- CH3CH2OH* → CH3CHOH* + H* on Mo(110) already carrying 10.7 × 10¹⁴ O adatoms/cm², 1.12 nm² cell: harmonic transition-state theory on optB88-vdW//rev-vdW-DF2 (remark: the same calculation in rev-vdW-DF2 missed its lab check on clean surfaces' barriers; the layer has a lower arrangement that the search missed; any barrier to entering the layer is left out) log10 of the reactive sticking coefficient at 300 °C, neglecting site blocking by the layer -4.7
- indium gallium oxide (amorphous, 1 In per 1 Ga), 9 non-hydroxyl O atoms (those within 4 Å of the defect) at interstitial H (charge -1; as a hydroxyl; nearest metals Ga at 2.4 Å, In at 2.5 Å, In at 2.6 Å, Ga at 3.1 Å and In at 3.2 Å): r2SCAN meta-GGA (remark: not checked against measurements; a learned potential made the glass; metals trap two of the electrons, and in HSE06 such forms are almost never as stable as charge +1; includes a lasting rearrangement of the glass; without the cell's charged background, about 0.2 eV higher per unit of positive charge) average initial-state O 1s core-level binding energy shift relative to the same atoms in the defect-free structure -0.23 eV
- interstitial H in amorphous In-W oxide (In:W = 5:1), 165-atom sample no. 1, Fermi level at the conduction band minimum, against ½H2: r2SCAN meta-GGA (remark: a learned potential made the glass; the activation energy is too high, to judge by measurements on In-Ga-Zn oxides) formation plus migration energy for long-range diffusion, from the lowest-energy site, charge state +1 0.26 eV
- hydrolysis TS of the Si-Ge bond in the SiGe cluster model SiH2(GeH3)-GeH3, solvated in water, 1 further explicit water, in pure water, direct path with no adduct; at this point: Si-O forms, Si-Ge breaks and H transfer: ωB97M-V/SMD//B3LYP-D4 Wiberg bond order (WBO) of the silicon–germanium bond to the leaving group 0.31, partial charge on the central Si from IAO population analysis 0.74 e, intrinsic atomic orbital (IAO) charge of the departing germanium -0.28 e, Wiberg bond index (WBI) for the incipient Si–O bond 0.55
- Ge, vacancy-Bi pair (V_Ge–Bi_Ge), in its lowest form at each charge: r2SCAN meta-GGA lowest principal value of the defect elastic dipole, q = -2, Fermi energy at the valence-band maximum (expansion positive) -4.8 eV, intermediate principal double-force moment of the defect (elastic dipole, positive = expansive), charge -2, Fermi level at the top of the valence band -2.6 eV, maximum principal elastic dipole, charge -2, E_F − E_VBM = 0 (positive for expansion) 2.6 eV
- 2H-WS2 (P63/mmc), N on S's site next to N on S's site, 2H polytype, at the measured lattice, charge 0, Cs symmetry, local vibrational mode: the highest of 8, shared by the defect's N and N: r2SCAN meta-GGA harmonic wavenumber 629 cm-1, harmonic LVM frequency (defect nitrogen pair as ¹⁵N¹⁵N instead of ¹⁴N¹⁴N) 609 cm-1
- wurtzite AlN with In on 16.7% of the cation sites and Gd on 16.7% of the cation sites, stress-free, one quasi-random Al32In8Gd8N48 cell, lowest unconstrained path found for polarization reversal in 48 formula units: r2SCAN meta-GGA (remark: not checked against measurements) polarization switching barrier 58.1 meV per formula unit
- gaseous C10H14GeN2 (SMILES CC(C)(C)[N]1[Ge][NH]c2ccccc21), from the crystal with space group P-1, 16 formula units per primitive cell: rev-vdW-DF2 dipole moment magnitude 0.97 D, mean bond length ⟨d(Ge–N)⟩ 1.888 Å
- amorphous In-Ga oxide (In:Ga = 3:1), In atom (bonded to 5 O at 2.05 to 2.18 Å), defect-free, quenched sample 5: LAK on r2SCAN geometries (remark: such values missed their lab check, which had only other elements; a learned potential made the glass; the sign means little, as η is near 1) ¹¹⁵In NMR quadrupolar coupling parameter C_Q -113 MHz
- reaction SiH2I2* → SiH2I* + I* on Si-terminated MnP-type RhSi(011) (axes b < a < c) precovered with 4.4 PF3 per nm², 1.58 nm² cell: harmonic transition-state theory on rev-vdW-DF2 (remark: this method missed its lab check on clean surfaces' barriers) base-10 logarithm of the forward reaction rate constant in s⁻¹ at 200 °C -0.4, base-10 logarithm of the forward reaction rate constant in s⁻¹ at 300 °C 1.7, base-10 logarithm of the forward reaction rate constant in s⁻¹ at 400 °C 3.2, lg(k_rev/s⁻¹) at 300 °C, site-normalised, unit coverages -0.7, log10 of the reactive sticking coefficient at 300 °C, neglecting site blocking by the layer -12.5
- F-43m BP host with carbon incorporated at 1.56% of the phosphorus lattice positions (6.7×10²⁰ cm⁻³), periodic array of neutral dopants, at the undoped r2SCAN lattice, no spin-orbit coupling: TASK on r2SCAN geometries (remark: not checked against measurements) dopant scattering strength for holes 0.33 eV from the band edge at scattering vector 0.60 Å⁻¹, as rms matrix element times cell volume 15 eV Å³
- amorphous In-Ga-Zn oxide (In:Ga:Zn = 1:3:6), O atom (bonded to 1 Ga and 3 Zn; 2.96 Å from the defect) at interstitial H (charge -1; as H on metal; nearest metals Zn at 1.7 Å, Zn at 1.7 Å, Zn at 3.1 Å, Zn at 3.1 Å and Zn at 3.3 Å): r2SCAN meta-GGA (remark: not checked against measurements; a learned potential made the glass; usually not the lowest form at this charge; without the cell's charged background, about 0.2 eV higher per unit of positive charge; with the core hole its sign may differ) O 1s binding energy shift in the initial-state approximation, relative to the O mean in the pristine film 0.39 eV, O 1s binding energy shift without final-state effects, relative to the same atom in the absence of the defect 0.08 eV
- ordered Ga0.25Al0.75P (#215), Si in an interstitial position (Si_i), an ordered alloy: r2SCAN with HSE06 band edges (remark: a lower state may be missing; the guest may have taken a host atom's site; an unsure finite-size correction) transition level (2+/4+) above E_v 0.66 eV, transition level (2+/4+) below E_c 1.65 eV
- alpha-quartz SiO2 (P3221), C on O's site next to Ga on Si's site, in its lowest form at each charge: HSE06 hybrid DFT (remark: the pair may not be bound; depends on the cell's size; energies and stresses disagree on it; not checked against measurements) ΔV_rel (q = -2, E_F = E_V) -4.8 Å^3, defect relaxation volume in charge state -2 at E_F = E_CBM -38.5 Å^3
- amorphous In-Ga-Zn-O (In:Ga:Zn = 3:2:1), O atom (of those within 4 Å) whose 1s level changes most at an O vacancy holding two H (charge 0): r2SCAN meta-GGA (remark: such values missed their lab check; a learned potential made the glass; some sites include a lasting rearrangement of the glass) average magnitude of C_Q = e²qQ/h for ¹⁷O across 8 sites 3.00 MHz, lowest absolute value of C_Q(¹⁷O) across 8 sites 1.06 MHz, ¹⁷O NMR quadrupolar coupling magnitude abs(C_Q), highest of 8 sites 4.75 MHz, 1σ width of the distribution of oxygen-17 quadrupolar coupling (C_Q) magnitudes over 8 sites 1.47 MHz
- gaseous HfH(NMe2), name: (dimethylamido)hydridohafnium: G0W0@ωB97X-D3(BJ)//ωB97X-D3(BJ) (remark: not checked against measurements; the spin-orbit correction may lower a closed shell slightly too much) binding energy of occupied level 7 counted down from the HOMO, degenerate levels counted once 15.5 eV, binding energy of occupied level 8 counted down from the HOMO, degenerate levels counted once 16.0 eV, binding energy of occupied level 9 counted down from the HOMO, degenerate levels counted once 20.3 eV, binding energy of occupied level 10 counted down from the HOMO, degenerate levels counted once 23.3 eV, binding energy of occupied level 11 counted down from the HOMO, degenerate levels counted once 27.6 eV